Calculated properties

According to ωB97M-V//r2SCAN+rVV10, atomically adsorbed hydrogen on bare α-Al$_{2}$O$_{3}$(0001) (at an adsorbate coverage of 0.73 per square nanometre) (remark: not checked against measurements) has an adsorption energy (negative if bound) of -0.97 eV and an adsorption energy (against half a free H2 molecule) of 1.39 eV.
According to HSE06-D3//r2SCAN+rVV10, SF$_{4}$ adsorbed on Cl-terminated Si(100)-(2×1) with one Cl per dimer atom (coverage 0.85 × 10¹⁴ cm⁻², molecular state) (remark: not checked against measurements; at best metastable, as a reacted form is lower in r2SCAN+rVV10) has an adsorption energy (negative if bound) of -0.22 eV.